Simulation summary

PBEsol+DMFT run on ScRuCo₂C (P4/mmm), biaxial ε∥ = +2%, (001) plane finished: largest local d moment surviving at long times in the paramagnet = 0.385 μ_B, largest equal-time local magnetic moment of any d shell = 1.488 μ_B, quasiparticle mass enhancement = 1.773
PBEsol+DMFT run on Mo₄W₅ (P3̄m1) finished: largest local d moment surviving at long times in the paramagnet = 0.060 μ_B, largest equal-time local magnetic moment of any d shell = 1.719 μ_B, quasiparticle mass enhancement = 1.041
PBEsol+DMFT run on CoCuSn₂ (I4̄m2) finished: largest local d moment surviving at long times in the paramagnet = 0.435 μ_B, largest equal-time local magnetic moment of any d shell = 1.424 μ_B, quasiparticle mass enhancement = 1.556
PBEsol+DMFT run on CaIrNiP₂ (I4̄m2) finished: largest local d moment surviving at long times in the paramagnet = 0.117 μ_B, largest equal-time local magnetic moment of any d shell = 0.972 μ_B, quasiparticle mass enhancement = 1.154
PBEsol+DMFT run on PtIr₂Cu (P4/mmm) finished: largest local d moment surviving at long times in the paramagnet = 0.008 μ_B, largest equal-time local magnetic moment of any d shell = 0.421 μ_B, quasiparticle mass enhancement = 1.002
PBEsol+DMFT run on ZrFe4Au (F-43m), -1.5% biaxial strain in the (001) plane, other dimensions held finished: largest local d moment surviving at long times in the paramagnet = 1.505 μ_B, largest equal-time local magnetic moment of any d shell = 2.230 μ_B, quasiparticle mass enhancement = 3.549
PBEsol+DMFT run on PdS₂Cl₆ (P1̄), under an applied pressure of 2 GPa finished: largest local d moment surviving at long times in the paramagnet = 0.000 μ_B, largest equal-time local magnetic moment of any d shell = 0.812 μ_B
PBEsol+DMFT run on CsVTe₂ (C2/c) finished: largest local d moment surviving at long times in the paramagnet = 1.742 μ_B, largest equal-time local magnetic moment of any d shell = 2.390 μ_B